DFT results

HSE06@PBE predicts that the point defect Mg_Cd in hawleyite (cadmium(II) sulfide) (1 of 16 replaced) has a computed widest gap near the Fermi level of 2.153 eV and a computed gap between filled and empty levels of 2.153 eV. In the lab, undoped CdS (sphalerite, F-43m) shows a band gap of 2.42 eV (298 K).
HSE06@PBE predicts that Zn2BeS2Te (010) (Imm2) (film thickness 3.9 Å) has an ionization potential of 5.22 eV.
MACE-MPA-0+D3(BJ) (machine-learned potential) gives Ga3InCd2O8 (R-3m) a shear modulus (Hill average) of 49.09 GPa, a Young's modulus (Hill average) of 132.5 GPa, a highest zone-centre vibration of the computed cell of 652.1 cm⁻¹ and an energy of mixing from CdIn2O4 and CdGa2O4 in the Fd-3m structure of 12.07 meV/atom.
HSE06@PBE gives a freestanding sheet of brucite H2MgO2 (thickness of 2 layers) a computed band gap of 5.02 eV.
DFT-LDA predicts that the (11-20) surface of AgCrS2 (R3m) (7.1 Å film) has a net moment of 0.75 μB per atom.
GGA-PBEsol predicts that AlGa2P3 (100) (I-4m2) (film thickness 7.7 Å) has a surface energy of 0.91 J/m².
optB86b-vdW gives Al2CuNi (P4/mmm) a density of states within about 0.2 eV of the Fermi level of 0.237 states/eV per atom and a mean Fermi velocity of 9.045 10⁵ m/s.
GGA-PBEsol predicts that Fe2LaGe2 (100) (I4/mmm) (film thickness 10.2 Å) (remark: doubtful) has a density of states within about 0.2 eV of the Fermi level of 1.492 states/eV per atom.
SevenNet-l3i5+D3(BJ) (machine-learned potential) predicts that a freestanding sheet of In4TeSeS2 (Cm) (thickness of 2 layers) has a cleavage energy of 0.25 J/m².
GGA-PBE predicts that ordered Al0.5In0.5N (R3m) has a hole mass (harmonic mean over directions) of 0.357 m_e.
PET-OMat-S (machine-learned potential) gives TiSiC2 (11-20) (P3m1) (film thickness 4.9 Å) a surface energy of 1.89 J/m².
GGA-PBEsol gives RuGe (Pm-3m) an energy of formation of -0.30 eV per atom.
GGA-PBEsol gives AlGa5N6 (P31m) a lattice constant a of 5.488 Å, a lattice constant c of 5.156 Å, a density of 5.675 g/cm³, a mean distance to the nearest neighbour of 1.922 Å and a shortest distance between two atoms of 1.893 Å.
r2SCAN meta-GGA predicts that AlBi2TiO6 (11-20) (R-3) (film thickness 5.5 Å) has an electron affinity of 3.53 eV.
GGA-PBE gives GeSi2O6 (C2) a lattice constant a of 8.807 Å, a lattice constant b of 5.004 Å and a lattice constant c of 5.576 Å.
GGA-PBEsol predicts that titanium monosilicide (010) (Cmmm) (film thickness 10.3 Å) has a density of states within about 0.2 eV of the Fermi level of 0.740 states/eV per atom.
RPBE gives Sn2GeSiO8 (C2/m) an energy of formation of -1.61 eV per atom.
GGA-PBE gives ordered Ge0.9Si0.1 (R3m) an elastic constant C33 of 139.2 GPa and an elastic constant C44 of 42.11 GPa.
GGA-PBEsol gives GaHf (11-20) (P-6m2) (film thickness 6.2 Å) a density of states within about 0.2 eV of the Fermi level of 0.657 states/eV per atom.
GGA-PBEsol predicts that Fe3Co (110) (P4/mmm) (film thickness 4.0 Å) has a net moment of 2.40 μB per atom.
DFT-LDA predicts that the point defect Sb_Bi in manganese bismuthide (P6_3/mmc) (doped with 6.25% antimony) has a net spin moment of the cell of 47.16 μB and a largest spin moment on one atom of 2.946 μB.
GLLB-SC predicts that a freestanding sheet of ordered GaSe0.5S0.5 has a mean electron mass of 0.37 electron masses.
GGA-PBE predicts that the point defect C_N (4-fold site) in AlB2N3 (Imm2) (1 of 15 replaced) has a substitution energy of 3.78 eV.
DFT-LDA gives Mn4Co3IrSi4 (Pm) a mean distance from Co to its 4 nearest neighbours of 2.234 Å and a mean distance from Ir to its 4 nearest neighbours of 2.330 Å.
vdW-DF-cx predicts that the (0001) surface of hexagonal-diamond Ge (P63/mmc) (9.9 Å film, hydrogen-capped) has an electron affinity of 4.14 eV.
DFT-LDA predicts that NiCoGeSi (001) (P2_1) (film thickness 13.8 Å) has a density of states within about 0.2 eV of the Fermi level of 0.495 states/eV per atom.
revPBE+D3(BJ) predicts that a freestanding sheet of GaAuS2 (R3m) (1 layer thick) (remark: doubtful: it includes the strain energy of another functional's geometry) has an energy of formation of -0.15 eV per atom.
DFT-LDA predicts that Zn substituting for Al (next to 1 As and 3 P) in Al2PAs (Cm) (under -3.6% of biaxial strain in the (11-20) plane ({110} on the underlying cubic axes), 1 in 18) (remark: doubtful: it includes the strain energy of another functional's geometry) has a substitution energy of 1.42 eV.
GGA-PBEsol gives GaAl6 (R-3m) a lattice constant a of 2.863 Å and a lattice constant c of 48.31 Å.
PBE+D3(BJ) gives Sc2Bi2As3I3 (C2/m) a density of states within about 0.2 eV of the Fermi level of 0.169 states/eV per atom.
PET-OMat-S (machine-learned potential) gives Ga2BaLi2 (100) (I4/mmm) (film thickness 9.9 Å) a surface energy of 0.44 J/m².
HSE06@PBE gives RbCsSe (100) (P4/nmm) (film thickness 8.6 Å) an electron affinity of 1.61 eV.